{"compound": "monoclinic Li₂CuSbS₄", "space_group": "Pc", "system": "-1% biaxial strain in the (001) plane", "method": "GGA-PBEsol", "threshold energy for strong absorption (10 per micrometer) [eV]": 1.503, "reflectivity R(λ = 589 nm) [%]": 18.89, "index of refraction at 589 nm": 2.299, "589 nm extinction coefficient": 0.673, "index of refraction at 193 nm": 2.038, "193 nm extinction coefficient": 1.791}
{"compound": "Cs2MgZnAg2S4", "space_group": "C222", "method": "GGA-PBEsol", "threshold energy for strong absorption (10 per micrometer) [eV]": 3.147, "reflectivity R(λ = 589 nm) [%]": 19.73, "index of refraction at 589 nm": 2.598, "589 nm extinction coefficient": 0.002, "index of refraction at 193 nm": 1.877, "193 nm extinction coefficient": 1.556}
{"compound": "SrPb2Te3", "space_group": "P-3m1", "system": "on the lattice of SrCa2Te3", "method": "GGA-PBEsol", "threshold energy for strong absorption (10 per micrometer) [eV]": 1.810, "reflectivity R(λ = 589 nm) [%]": 51.33, "index of refraction at 589 nm": 5.708, "589 nm extinction coefficient": 1.384, "index of refraction at 193 nm": 1.081, "193 nm extinction coefficient": 1.465}
{"compound": "double perovskite LiLa₂RuO₆", "system": "-1.2% biaxial strain in the (001) plane", "method": "GGA-PBEsol", "threshold energy for strong absorption (10 per micrometer) [eV]": 1.887, "reflectivity R(λ = 589 nm) [%]": 32.68, "index of refraction at 589 nm": 3.263, "589 nm extinction coefficient": 1.103, "index of refraction at 193 nm": 2.306, "193 nm extinction coefficient": 1.356}